DFT results

An O atom (bonded to 1 In and 2 Ga at 1.85 to 2.24 Å) in amorphous In-Ga mixed oxide with a molar In-to-Ga ratio of 1:1 (defect-free quenched configuration #6) was studied in HSE06 on r2SCAN geometries (remark: such values missed their lab check; a learned potential made the glass), where its ¹⁷O quadrupolar coupling constant C_Q equals -4.65 MHz. Within r2SCAN, an O atom (bonded to 2 In and 1 Ga; to 1 In, 1 Ga and 2 Zn without the defect; 1.73 Å from the defect) at an O vacancy (charge +2; the missing O was bonded to 3 In and 1 Ga; nearest metals In at 2.0 Å, In at 2.2 Å, Ga at 2.4 Å, In at 2.8 Å and Zn at 3.6 Å) in low-density amorphous InGaZnO4 (4.75 g/cm³) (remark: such values missed their lab check; a learned potential made the glass; includes a lasting rearrangement of the glass) is found to have a ¹⁷O quadrupolar coupling constant C_Q of 4.68 MHz and a η (EFG) of 0.50. An O atom (bonded to 3 In and 1 Zn; 3.64 Å from the defect) at an O vacancy (charge +2; the missing O was bonded to 3 In and 1 Zn; nearest metals In at 2.2 Å, Zn at 2.4 Å, In at 2.4 Å, In at 2.5 Å and Zn at 2.8 Å) in amorphous In-Ga-Zn oxide (In:Ga:Zn = 2:1:3) was studied in HSE06 on r2SCAN geometries (remark: such values missed their lab check; a learned potential made the glass), where its ¹⁷O quadrupolar coupling constant C_Q equals 3.11 MHz. An O atom (bonded to 2 In and 2 Ga; 3.01 Å from the defect) at an O vacancy holding two H (charge +2; as one H on metal and a hydroxyl; the missing O was bonded to 2 In and 1 Ga; nearest metals Ga at 1.7 Å, In at 2.3 Å, In at 2.9 Å, In at 3.3 Å and Zn at 3.4 Å) in amorphous indium gallium zinc oxide with an atomic ratio of In:Ga:Zn = 3:1:1 was studied in HSE06 on r2SCAN geometries (remark: such values missed their lab check; a learned potential made the glass; includes a lasting rearrangement of the glass), where its ¹⁷O quadrupolar coupling constant C_Q equals 4.76 MHz. Within HSE06 on r2SCAN geometries, an O atom (bonded to 4 Zn at 1.93 to 2.03 Å) in amorphous In-Zn oxide (In:Zn = 1:3) (defect-free, quenched sample 7) (remark: such values missed their lab check; a learned potential made the glass) is found to have a ¹⁷O quadrupolar coupling constant C_Q of -2.14 MHz. Within HSE06 on r2SCAN geometries, an O atom (bonded to 2 Ga and 1 Zn at 1.81 to 1.93 Å) in amorphous Ga-Zn mixed oxide with a molar Ga-to-Zn ratio of 2:1 (defect-free quenched configuration #5) (remark: such values missed their lab check; a learned potential made the glass) is found to have a ¹⁷O quadrupolar coupling constant C_Q of 5.03 MHz. An O atom (bonded to 2 In and 2 Zn; 3.34 Å from the defect) at an O vacancy (charge 0; the missing O was bonded to 3 In and 1 Zn; nearest metals In at 1.7 Å, In at 2.2 Å, Zn at 2.3 Å, In at 2.7 Å and Zn at 3.4 Å) in amorphous In-Zn mixed oxide with a molar In-to-Zn ratio of 2:1 was studied in HSE06 on r2SCAN geometries (remark: such values missed their lab check; a learned potential made the glass; it may ionize in a larger cell), where its ¹⁷O quadrupolar coupling constant C_Q equals 2.22 MHz. Within HSE06 on r2SCAN geometries, an O atom (bonded to 2 In and 3 Zn; 3.88 Å from the defect) at an O vacancy holding two H (charge 0; as two H on metals; the missing O was bonded to 2 In and 2 Zn; nearest metals Zn at 1.9 Å, In at 2.2 Å, In at 2.5 Å, Zn at 2.7 Å and Zn at 3.6 Å) in amorphous In-Zn mixed oxide with a molar In-to-Zn ratio of 1:5 (remark: such values missed their lab check; a learned potential made the glass) is found to have a ¹⁷O quadrupolar coupling constant C_Q of -1.37 MHz. An O atom (bonded to 2 In and 1 Ga; to 1 In, 1 Ga and 1 Zn without the defect; 1.88 Å from the defect) at an O vacancy (charge +2; the missing O was bonded to 2 In and 1 Ga; nearest metals Ga at 2.0 Å, In at 2.2 Å, In at 2.5 Å, Ga at 3.3 Å and Zn at 3.6 Å) in amorphous In-Ga-Zn oxide (In:Ga:Zn = 2:1:2) was studied in r2SCAN (remark: such values missed their lab check; a learned potential made the glass; includes a lasting rearrangement of the glass), where its ¹⁷O quadrupolar coupling constant C_Q equals 5.26 MHz and its η (EFG) equals 0.45. Within r2SCAN, an O atom (bonded to 2 In and 1 Ga at 1.82 to 2.25 Å) in amorphous In-Ga oxide (In:Ga = 3:1) (defect-free, quenched sample 7) (remark: such values missed their lab check; a learned potential made the glass) is found to have a ¹⁷O quadrupolar coupling constant C_Q of 5.06 MHz and a η (EFG) of 0.72. Within LAK on r2SCAN geometries, an O atom (bonded to 3 In and 1 Zn; 2.78 Å from the defect) at an O vacancy (charge +2; the missing O was bonded to 2 In and 2 Zn; nearest metals Zn at 2.3 Å, In at 2.3 Å, In at 2.3 Å, Zn at 2.8 Å and Zn at 3.2 Å) in amorphous indium gallium zinc oxide with an atomic ratio of In:Ga:Zn = 1:1:2 (remark: such values missed their lab check; a learned potential made the glass) is found to have a ¹⁷O quadrupolar coupling constant C_Q of 0.75 MHz. An O atom (bonded to 3 Ga; 3.68 Å from the defect) at an O vacancy (charge +2; the missing O was bonded to 3 Ga; nearest metals Ga at 2.1 Å, Ga at 2.6 Å, Ga at 2.7 Å, Ga at 2.9 Å and Ga at 3.8 Å) in amorphous Ga-Zn mixed oxide with a molar Ga-to-Zn ratio of 5:1 was studied in LAK on r2SCAN geometries (remark: such values missed their lab check; a learned potential made the glass; includes a lasting rearrangement of the glass), where its ¹⁷O quadrupolar coupling constant C_Q equals 5.47 MHz. An O atom (bonded to 3 Ga; 3.01 Å from the defect) at an O vacancy holding two H (charge +2; as one H on metal and a hydroxyl; the missing O was bonded to 2 In and 1 Ga; nearest metals Ga at 1.9 Å, In at 2.3 Å, In at 2.4 Å, In at 3.4 Å and Ga at 3.5 Å) in amorphous In-Ga mixed oxide with a molar In-to-Ga ratio of 1:2 was studied in LAK on r2SCAN geometries (remark: such values missed their lab check; a learned potential made the glass; includes a lasting rearrangement of the glass), where its ¹⁷O quadrupolar coupling constant C_Q equals 4.66 MHz. Within r2SCAN, an O atom (bonded to 2 In and 1 Ga; to 3 In and 1 Ga without the defect; 2.52 Å from the defect) at an O vacancy (charge +2; the missing O was bonded to 3 In; nearest metals In at 2.3 Å, In at 2.6 Å, Ga at 2.9 Å, In at 3.3 Å and Ga at 3.4 Å) in amorphous In-Ga mixed oxide with a molar In-to-Ga ratio of 2:1 (remark: such values missed their lab check; a learned potential made the glass) is found to have a ¹⁷O quadrupolar coupling constant C_Q of 5.37 MHz and a η (EFG) of 0.06. An O atom (bonded to 3 Ga at 1.86 to 2.03 Å) in amorphous Ga2O3 (defect-free, quenched sample 6) was studied in r2SCAN (remark: such values missed their lab check; a learned potential made the glass), where its ¹⁷O quadrupolar coupling constant C_Q equals 4.02 MHz and its η (EFG) equals 0.46. An O atom (bonded to 3 In and 1 Zn at 2.04 to 2.23 Å) in amorphous indium gallium zinc oxide with an atomic ratio of In:Ga:Zn = 3:2:1 (defect-free quenched configuration #6) was studied in HSE06 on r2SCAN geometries (remark: such values missed their lab check; a learned potential made the glass), where its ¹⁷O quadrupolar coupling constant C_Q equals -2.25 MHz. Within r2SCAN, an O atom (bonded to 1 Ga and 3 Zn; 3.85 Å from the defect) at an O vacancy with one H 2.2 Å away (charge -1; as H on metal; the missing O was bonded to 1 Ga and 3 Zn; the metals nearest to the vacant site are Ga at 1.5 Å, Zn at 1.7 Å, Zn at 1.8 Å, Zn at 2.0 Å and Ga at 3.3 Å) in amorphous Ga-Zn oxide (Ga:Zn = 1:1) (remark: such values missed their lab check; a learned potential made the glass; metals trap two of the electrons) is found to have a ¹⁷O quadrupolar coupling constant C_Q of -3.11 MHz and a η (EFG) of 0.50. An O atom (bonded to 2 In and 1 Ga; 2.84 Å from the defect) at an O vacancy (charge +2; the missing O was bonded to 1 In and 2 Ga; nearest metals Ga at 2.1 Å, Ga at 2.3 Å, In at 3.2 Å, In at 3.4 Å and Ga at 3.5 Å) in amorphous indium gallium zinc oxide with an atomic ratio of In:Ga:Zn = 1:2:1 was studied in LAK on r2SCAN geometries (remark: such values missed their lab check; a learned potential made the glass; the structure isn't a minimum in HSE06; includes a lasting rearrangement of the glass), where its ¹⁷O quadrupolar coupling constant C_Q equals 5.35 MHz. Within HSE06 on r2SCAN geometries, an O atom (bonded to 3 In and 1 Zn; 3.21 Å from the defect) at interstitial H (charge -1; as a hydroxyl; nearest metals In at 2.3 Å, Zn at 2.4 Å, In at 2.5 Å, In at 2.7 Å and In at 2.9 Å) in amorphous indium gallium zinc oxide with an atomic ratio of In:Ga:Zn = 10:1:1 (remark: such values missed their lab check; a learned potential made the glass; it may ionize in a larger cell; metals trap two of the electrons, and in HSE06 such forms are almost never as stable as charge +1; includes a lasting rearrangement of the glass; the sign means little, as η is near 1) is found to have a ¹⁷O quadrupolar coupling constant C_Q of 3.13 MHz. An O atom (neighbours Zn at 1.84 Å (which has 4 O), Zn at 1.86 Å (4 O), In at 2.05 Å (5 O); 3.91 Å from the defect) at interstitial H (charge -1; as H on metal; nearest metals Zn at 1.6 Å, In at 2.0 Å, Zn at 2.4 Å, Zn at 2.7 Å and Zn at 3.1 Å) in amorphous In-Zn mixed oxide with a molar In-to-Zn ratio of 1:1 was studied in LAK on r2SCAN geometries (remark: such values missed their lab check; a learned potential made the glass; usually not the lowest form at this charge; includes a lasting rearrangement of the glass), where its ¹⁷O quadrupolar coupling constant C_Q equals 4.15 MHz and its η (EFG) equals 0.56. An O atom (bonded to 2 Ga and 1 Zn at 1.84 to 1.91 Å) in amorphous indium gallium zinc oxide with an atomic ratio of In:Ga:Zn = 1:3:6 (defect-free quenched configuration #8) was studied in HSE06 on r2SCAN geometries (remark: such values missed their lab check; a learned potential made the glass), where its ¹⁷O quadrupolar coupling constant C_Q equals 5.92 MHz. Within LAK on r2SCAN geometries, an O atom (bonded to 3 In and 1 Ga; 3.23 Å from the defect) at an O vacancy (charge 0; the missing O was bonded to 1 In and 2 Zn; nearest metals Zn at 1.7 Å, Zn at 1.8 Å, In at 1.8 Å, In at 3.2 Å and Ga at 3.5 Å) in amorphous In-Ga-Zn oxide (In:Ga:Zn = 3:1:2) (remark: such values missed their lab check; a learned potential made the glass) is found to have a ¹⁷O quadrupolar coupling constant C_Q of 2.80 MHz. An O atom (bonded to 1 Ga and 2 Zn; 2.76 Å from the defect) at an O vacancy (charge +2; the missing O was bonded to 2 Ga and 1 Zn; nearest metals Ga at 2.1 Å, Zn at 2.6 Å, Zn at 3.0 Å, Ga at 3.3 Å and Zn at 3.4 Å) in amorphous Ga-Zn mixed oxide with a molar Ga-to-Zn ratio of 1:5 was studied in r2SCAN (remark: such values missed their lab check; a learned potential made the glass), where its ¹⁷O quadrupolar coupling constant C_Q equals 6.52 MHz and its η (EFG) equals 0.79. Within LAK on r2SCAN geometries, an O atom (bonded to 3 Ga; 3.63 Å from the defect) at interstitial H (charge +1; as a hydroxyl; nearest metals Ga at 2.4 Å, Zn at 2.6 Å, In at 3.0 Å, Ga at 3.1 Å and Zn at 3.3 Å) in amorphous indium gallium zinc oxide with an atomic ratio of In:Ga:Zn = 1:3:2 (remark: such values missed their lab check; a learned potential made the glass) is found to have a ¹⁷O quadrupolar coupling constant C_Q of 5.45 MHz.